EuPdTeO6 (P312) by r²SCAN => colour CIELAB (L*) 49, colour CIELAB (a*) -2, colour CIELAB (b*) -7, colour CIELAB (C*) 7
Ag2AuF (P4/mmm, tetragonal) by r²SCAN => colour CIELAB (L*) 80, colour CIELAB (a*) 6, colour CIELAB (b*) 28, colour CIELAB (C*) 28
Ba2CoIr (R3m) by r²SCAN+rVV10 => colour CIELAB (L*) 70, colour CIELAB (a*) 4, colour CIELAB (b*) 2, colour CIELAB (C*) 4
Mg7Au (Fm-3m, cubic) by r²SCAN => colour CIELAB (L*) 95, colour CIELAB (a*) 1, colour CIELAB (b*) 0.00, colour CIELAB (C*) 1
Ag2PoSe3 (C2/c) by r²SCAN+rVV10 => colour CIELAB (L*) 84, colour CIELAB (a*) 0.00, colour CIELAB (b*) 1, colour CIELAB (C*) 1
ThZn4 (I4/mmm, tetragonal) by r²SCAN => colour CIELAB (L*) 81, colour CIELAB (a*) -1, colour CIELAB (b*) -6, colour CIELAB (C*) 6
Y4Rh7As6 (Im-3m, cubic) by r²SCAN => colour CIELAB (L*) 77, colour CIELAB (a*) -4, colour CIELAB (b*) 10, colour CIELAB (C*) 10
Sc3Au2Al4 (C2/m, monoclinic) by r²SCAN => colour CIELAB (L*) 75, colour CIELAB (a*) 1, colour CIELAB (b*) 8, colour CIELAB (C*) 8